Simulation summary

PtPd4RuSi3 (Pm) was studied in r2SCAN (remark: doubtful: it includes the strain energy of another functional's geometry), where its ΔEf equals -0.59 eV atom⁻¹. Lu2CrAl8 (P4/mmm) was studied in PBE, where its ΔEf equals -0.27 eV atom⁻¹. Ba2BiTaO6 (Pmm2) was studied in rev-vdW-DF2, where its ΔEf equals -2.65 eV atom⁻¹. Zr10AlPb6Sn (P-31m) was studied in SevenNet-l3i5 (machine-learned potential), where its ΔEf equals -0.35 eV atom⁻¹. Mg4Cl5F3 (P-43m) was studied in PBEsol, where its ΔEf equals -2.11 eV atom⁻¹. ordered Ru2Ge0.5Sn0.5 (P-6m2) was studied in MACE-MPA-0 (machine-learned potential), where its ΔEf equals 0.18 eV atom⁻¹. Within PBE, LaTiTaO6 (P312) is found to have a ΔEf of -3.21 eV atom⁻¹. Within rev-vdW-DF2, Al3B5N8 (Amm2) is found to have a ΔEf of -0.97 eV atom⁻¹. NbRu (P4/mmm) was studied in SevenNet-l3i5 (machine-learned potential), where its ΔEf equals -0.18 eV atom⁻¹. GaAlO3 (R-3c) was studied in r2SCAN, where its ΔEf equals -2.58 eV atom⁻¹. Zr2Nb3N5 (R-3m) was studied in r2SCAN+SOC (remark: doubtful: it includes the strain energy of another functional's geometry), where its ΔEf equals -1.44 eV atom⁻¹. TaVMoC2 (R3m) was studied in r2SCAN, where its ΔEf equals -0.47 eV atom⁻¹. Ag3CuSn4 (P-3m1) was studied in PET-OMat-S (machine-learned potential), where its ΔEf equals 0.02 eV atom⁻¹. NbW3S8 (P-6m2) was studied in LDA (remark: doubtful: it includes the strain energy of another functional's geometry), where its ΔEf equals -1.06 eV atom⁻¹. Sr3Si2Sb4 (C2/c) was studied in r2SCAN, where its ΔEf equals -0.75 eV atom⁻¹. CsCuZrN2 (P-4m2) was studied in PET-MAD-S 1.6 (machine-learned potential), where its ΔEf equals -0.71 eV atom⁻¹.